Calculated properties

Ru (P63/mmc, No. 194), isolated [2-1-10] nanowire with a diameter of 0.44 nm, made, 3 atoms per repeat, 300 K, current along the wire; RPBE on rescaled r²SCAN geometries (remark: not checked against measurements); G_ball (ΔE_F = -0.2 eV) 2.64 G₀; G_ball (ΔE_F = -0.1 eV) 3.21 G₀; G_ball (ΔE_F = +0.1 eV) 4.27 G₀; G_ball (ΔE_F = +0.2 eV) 5.66 G₀
CuAl2 (I4/mcm, No. 140), isolated [100] nanowire with a diameter of 1.35 nm, made, 60 atoms per repeat, as Al40Cu20, 300 K, current along the wire; RPBE on rescaled r²SCAN geometries (remark: not checked against measurements; partly reconstructed from the ideal cut; the k-mesh may miscount a channel); ballistic conductance 8.13 G₀; conductance per unit cross-section in the ballistic limit 0.421 ×10¹⁵ S/m²; Sharvin conductance per unit area relative to the bulk value 0.447; fraction of bulk conductivity at the same constant scattering time 0.194